We ran r2SCAN on V₂HfB₆ (space group #191) and found that its atomic volume is 8.5 Å3/atom. We ran PBEsol on Ga incorporated on the Ge sublattice (site 1 of 3) in Fe₆MnGe₆ (space group #191) (16.7% Ga doping) and found that its density of electronic states g(E) within roughly 0.4 eV on either side of the Fermi level is 0.808 states/eV per atom, its near-EF spin polarization is -43.89 %, its net spin magnetisation per cell is 12.8 Bohr magnetons and its largest single-site spin moment (m_max) is 3.657 Bohr magnetons. When a neutral Os interstitial in La6OsI10 (space group P-1) (34-atom cell, from the pure elements) is calculated with HSE06, the defect formation energy is 2.81 eV. We ran r2SCAN on W incorporated on the Ag sublattice in CuAl2-type In₂Ag (on 1 of 8 sublattice sites) and found that its substitutional energy is 2.36 eV. When the (10-11) surface of Cu3Si2 (space group R-3m) (6.9 Å film) is calculated with HISS, the work function is 4.41 eV. We ran PBEsol+DMFT on ZnCoTi₂ (space group #123) and found that its maximum long-time d-shell magnetic moment in the paramagnetic phase is 0.437 Bohr magnetons, its highest instantaneous on-site magnetic moment of the d electrons is 1.683 Bohr magnetons and its QP mass enhancement is 1.484. When Si incorporated on the C sublattice (next to 6 Nb) in Al₂WNb₃C₂ (space group #156) (on 1 of 8 sublattice sites) is calculated with HSE06, the density of electronic states g(E) within roughly 0.4 eV on either side of the Fermi level is 0.301 states/eV per atom. When the (010) surface of ZrMoSi (space group Pnma) (3.5 Å film) is calculated with r²SCAN+SOC, the calculated band gap Eg is 0.00 eV. We ran PBEsol on the (110) face of NbN (space group #109) (5.1 Å thick layer) and found that its surface energy σ is 3.10 J m⁻². When a nanosheet of Zr₃HfS₈ (space group #166) (2-layer-thick film) is calculated with TASK, the calculated direct gap Eg,dir is 1.898 eV. When a neutral Sn-on-Te antisite (site 1 of 3) in Pb5SnSe3Te3 (space group Cm) (36-atom cell) is calculated with LDA (remark: doubtful: the moment doesn't fit the electron count, so bands are partly filled on this k-mesh), the net spin magnetisation per cell is 0.556 Bohr magnetons and the largest single-site spin moment (m_max) is 0.184 Bohr magnetons. When La₂MgSi₂ (space group #127) is calculated with AM05, the density of electronic states g(E) within roughly 0.4 eV on either side of the Fermi level is 0.453 states/eV per atom. We ran r2SCAN on the (001) surface of IrPt8 (space group I4/mmm) (3.9 Å film) and found that its calculated band gap Eg is 0.00 eV. We ran LDA on the (110) face of AuBa₂P (space group #225) (11.0 Å thick layer) and found that its IP is 3.29 eV. We ran r2SCAN on a neutral Al antisite on the Hf site (next to 4 Al and 8 Hf) in AlInHf₆ (space group #123) (pure-element reservoirs, 32-atom supercell) and found that its defect formation energy is -0.28 eV. When chalcopyrite MgSiP₂ is calculated with PBEsol, the VRH shear modulus G is 32.04 GPa, the aggregate Young's modulus Y (VRH) is 84.23 GPa, the C11 is 123.8 GPa, the C12 is 54.74 GPa, the C13 is 65.45 GPa and the C33 is 78.47 GPa. We ran PBEsol on SnAg₂Sc₂S₆ (space group #12) and found that its bulk modulus K is 58 GPa. We ran PET-OMat-S (machine-learned potential) on the (10-11) face of Cu₄Co (space group #166) (8.6 Å thick layer) and found that its surface energy σ is 1.77 J m⁻². We ran LDA on HfCoFeSi₂ (space group #119) and found that its density of electronic states g(E) within roughly 0.4 eV on either side of the Fermi level is 0.578 states/eV per atom. When the (11-20) surface of AgCu3Al3 (space group R3m) (6.9 Å film) is calculated with PBEsol, the work function is 4.26 eV. We ran PBEsol on Ge₂Si (space group #36) and found that its heat of formation is 0.03 eV per atom. We ran PBEsol on the (10-10) surface of LaPdHg (space group P-62m) (6.7 Å film) (remark: doubtful) and found that its density of electronic states g(E) within roughly 0.2 eV on either side of the Fermi level is 0.727 states/eV per atom. We ran HSE06 on SnAg₂MgSe₄ (space group #121) and found that its heat of formation is -0.61 eV per atom. We ran PBEsol on Ga₂Ag₂Mg₂Ba (space group #166) and found that its atomic volume is 22.6 Å3/atom. When the (110) face of TiSc₄O₄Se₄ (space group #12) (10.1 Å thick layer) is calculated with BEEF-vdW, the calculated band gap Eg is 0.54 eV. When CoSeBr (space group #12) is calculated with rVV10 (remark: doubtful: it relaxed to a cell whose proportions differ from the given one's by over 8%), the VRH shear modulus G is 19.54 GPa, the aggregate Young's modulus Y (VRH) is 50.15 GPa and the Poisson's ratio (Hill) is 0.284. We ran HSE06 on the (11-20) surface of KAsF6 (space group R-3m) (7.5 Å film) and found that its surface energy σ is 0.07 J m⁻². We ran r2SCAN on the (100) face of Ni₅SrP₂ (space group #71) (9.1 Å thick layer) and found that its avg. NN distance rNN is 2.300 Å, its film thickness measured between the outermost atomic centers is 7.990 Å and its minimum interatomic distance is 2.139 Å. When Ag incorporated on the In sublattice in chalcopyrite InCuS₂ (on 1 of 8 sublattice sites) is calculated with PBEsol, the substitutional energy is 1.47 eV. When the (110) face of Ag₅Zr (space group #123) (8.3 Å thick layer) is calculated with LDA, the calculated band gap Eg is 0.00 eV. We ran r2SCAN on a neutral vacancy on the Si sublattice in Pd₂Ca₂Si (space group #43) (30-atom simulation cell) and found that its density of electronic states g(E) within roughly 0.4 eV on either side of the Fermi level is 0.358 states/eV per atom. When the (100) face of CuCa₂F₈ (space group #12) (8.9 Å thick layer) is calculated with r²SCAN+SOC, the largest single-site spin moment (m_max) is 0.581 Bohr magnetons and the maximum on-site orbital magnetic moment (absolute value) is 0.024 Bohr magnetons.